Computed values

[r2SCAN meta-GGA] cubic HgMg3Te4 (space group P-43m, cubic), (210) slab: specific surface energy = 0.36 J m⁻²
[r2SCAN meta-GGA] γ-germanium nitride (space group Fd-3m, cubic), (311) slab: specific surface energy = 2.13 J m⁻²
[r2SCAN+U] rhombohedral Mn3O6W (space group R-3, rhombohedral), (11-20) slab: specific surface energy = 0.90 J m⁻²
[r2SCAN meta-GGA] Zr4Al5 (space group I4/mmm), (110) surface: specific surface energy = 1.70 J m⁻²
[r2SCAN meta-GGA] Sr8Bi4H2O (space group I4/mmm), (112) surface: specific surface energy = 0.56 J m⁻²
[r2SCAN meta-GGA] YPdZn (space group P-62m), (10-10) surface: specific surface energy = 1.30 J m⁻²
[GGA-PBEsol] cubic Cu3Te4Ti (space group P-43m, cubic), (111) slab: specific surface energy = 0.52 J m⁻²
[r2SCAN meta-GGA] tetragonal AgCdCuS4Si (space group I-4, tetragonal), (103) slab: specific surface energy = 0.49 J m⁻²
[r2SCAN+rVV10] monoclinic K3O4Sb (space group P2/c, monoclinic), (010) slab: specific surface energy = 0.47 J m⁻²
[r2SCAN+rVV10] CuGa2AsSe2 (space group I-4m2), (001) surface: specific surface energy = 0.49 J m⁻²
[r2SCAN meta-GGA] trigonal CHf6N2 (space group P-31m, trigonal), (2-1-11) slab: specific surface energy = 1.80 J m⁻²
[r2SCAN meta-GGA] Hf2Zn3 (space group Cmcm), (151) surface: specific surface energy = 1.82 J m⁻²